Calculated properties

1. Zr<sub>2</sub>TiSiO<sub>8</sub> (I-4m2), (001) biaxial strain, ε = +2%: PBEsol calculated minimum direct energy gap 3.499 eV
2. ZrTiO<sub>4</sub> (Pc): SevenNet-l3i5 (machine-learned potential) V/N 11.3 Å³/atom
3. SrSnS<sub>3</sub> (Pnma): MACE-MPA-0 (machine-learned potential) V/N 23.4 Å³/atom
4. YSc<sub>6</sub>InN<sub>8</sub> (Pmm2), (001) biaxial strain, ε = +1.5%: PBE first-shell Sc bond distance (max.) 2.351 angstrom, out-of-plane strain ε<sub>⊥</sub> for the (001) orientation -0.698 %